First-principles data

## ordered W0.75Mo0.25S0.75Te1.25 [P1], neutral H in an interstitial position, 24-atom cell
rVV10 results
calculated HOMO-LUMO energy gap ΔEHL: 0.000 eV

## L12 Pd3Sn, Ir substitutional on Pd, 1 in 24
HSE06 hybrid DFT results
calculated HOMO-LUMO energy gap ΔEHL: 0.000 eV

## BaFeS2O8 [P-3], neutral O-site vacancy (3-fold site), 36-atom cell
revPBE0 results
calculated HOMO-LUMO energy gap ΔEHL: 4.698 eV
total spin magnetic moment of the cell: 12 μB
largest atomic spin magnetic moment: 3.578 μB

## ordered CdSn0.5Ge0.5As2 [I-4]
r2SCAN meta-GGA results
calculated HOMO-LUMO energy gap ΔEHL: 0.027 eV

## ordered Sn0.375Ge0.25Si0.375 [P3m1], neutral Si-site vacancy (site 3 of 3), 32-atom cell
r2SCAN meta-GGA results
calculated HOMO-LUMO energy gap ΔEHL: 0.000 eV

## KErS2 (potassium erbium sulfide) [R-3m], Pb substitutional on Er, 1 in 7
GGA-PBEsol results
calculated HOMO-LUMO energy gap ΔEHL: 0.120 eV

## ordered Ga1.5Al0.5NP [P1], neutral P-site vacancy (site 4 of 4), 32-atom cell
GGA-PBEsol results
remark: doubtful: it relaxed to a cell whose proportions differ from the given one's by over 8%
calculated HOMO-LUMO energy gap ΔEHL: 0.000 eV

## TiMo2Se2Te4 [P3m1], Sb substitutional on Te (site 2 of 4), 1 in 16
DFT-LDA results
calculated HOMO-LUMO energy gap ΔEHL: 0.000 eV

## Ag2CdSnS4 [Pm], As substituting for S (site 2 of 4), 1 in 16
r2SCAN meta-GGA results
calculated HOMO-LUMO energy gap ΔEHL: 0.000 eV

## Sn4S3Se4Te [Pm], neutral S-on-Sn antisite (next to 4 S and 2 Se), 24-atom cell
DFT-LDA results
calculated HOMO-LUMO energy gap ΔEHL: 0.000 eV

## InGa5BAs7 [R3m], Be substitutional on Ga (site 3 of 5), 20% Be
r2SCAN meta-GGA results
calculated HOMO-LUMO energy gap ΔEHL: 0.000 eV

## ordered In0.75Ga0.25Sb [Cm], Sn substitutional on Sb (site 6 of 8), 1 in 24
HSE06 hybrid DFT results
calculated HOMO-LUMO energy gap ΔEHL: 0.000 eV

## wurtzite-stannite CZTS, O substitutional on S (site 3 of 3), 1 in 16
HSE06 hybrid DFT results
calculated HOMO-LUMO energy gap ΔEHL: 1.238 eV

## kusachiite (copper bismuth oxide), Mo substitutional on Bi, 1 in 8
r²SCAN+rVV10 results
remark: not the ground state
calculated HOMO-LUMO energy gap ΔEHL: 0.000 eV

## h-yttrium indium oxide, Li substitutional on In, 1 in 6
vdW-DF-cx results
calculated HOMO-LUMO energy gap ΔEHL: 0.124 eV

## Ga2AlP2As [P3m1], S substitutional on P (site 3 of 4), 1 in 12
HSE06 hybrid DFT results
calculated HOMO-LUMO energy gap ΔEHL: 0.000 eV